{"compound": "Ba3P14", "space_group": "No. 5", "method": "an optimally tuned hybrid (PBE-based)", "tuned fraction of short-range exact exchange [%]": 20.4, "spread of the Wannier function used for tuning [Å²]": 3.63}
{"compound": "CsCuO", "space_group": "No. 63", "method": "an optimally tuned hybrid (PBE-based)", "tuned fraction of short-range exact exchange [%]": 27.4, "spread of the Wannier function used for tuning [Å²]": 2.05}